orthorhombic SrAg₂TeS (space group Cmcm); PET-MAD-S 1.6+D3(BJ) (machine-learned potential) (remark: doubtful: the cell and its end members may not have kept one structure); energy of mixing ΔE_mix (reference states: SrAg₂Te₂ and SrAg₂S₂, both in space group I4/mmm) 25.50 meV atom⁻¹